Q: What does r2SCAN meta-GGA give for Sc6SnAs2S3 in C2/m?
A: The real part ε_1 of the complex permittivity for 633 nm light is 5.0 and the dielectric loss factor ε″ at 633 nm wavelength is 11.

Task: estimate the r2SCAN meta-GGA result for SrIrAl2 in R3m.
Answer: imaginary part of the interband dielectric function at 3 eV 5.4 and imaginary part of the interband dielectric function at 5 eV 5.3

Q: What does r2SCAN meta-GGA give for HfZr2Pd4As4 in Pm?
A: The per-atom electron population of the occupied Hf(5d) states is 3.0, the E_F-referenced center of mass of the occupied Hf 5d partial DOS is -3.20 eV, the per-atom electron population of the occupied Zr(4d) states is 3.0, the E_F-referenced center of mass of the occupied Zr 4d partial DOS is -2.97 eV, the per-atom electron population of the occupied Pd(4d) states is 9.2 and the E_F-referenced center of mass of the occupied Pd 4d partial DOS is -3.72 eV.

Task: estimate the r2SCAN meta-GGA result for Pd3Cu3Al2 in Pmmm.
Answer: average QTAIM atomic volume of Pd 18.3 Å3, average QTAIM atomic volume of Cu 12.5 Å3 and average QTAIM atomic volume of Al 7.0 Å3